Simulation summary

According to MS0, a sheet of Cu2MoCl6 in R3 (1 layer) has a net spin moment of 0.2 μ_B/atom. At the DFT-PBEsol level, a Pd atom occupying an Ag lattice site (PdAg) in Mg<sub>3</sub>La<sub>4</sub>Ag in P4/mmm, tetragonal (1-in-4 replacement) shows a ΔE<sub>sub</sub> of -1.0 eV. At the DFT-HSE06 level, the (010) face of potassium manganese chloride (KMnCl<sub>3</sub>) in P2<sub>1</sub>/m, monoclinic (thickness t = 7.8 Å) (remark: not the ground state) shows a surface energy σ of 0.1 J/m2. According to vdW-DF-C09, a neutral Te antisite on the Cu site (Te<sub>Cu</sub>) (site 1 of 3) in Cu<sub>6</sub>TaVTe<sub>8</sub> in P-4m2, tetragonal (32-atom simulation cell, with respect to the elemental phases) (remark: doubtful: it includes the strain energy of another functional's geometry) has a defect formation enthalpy ΔH<sub>f</sub> of 2.4 eV.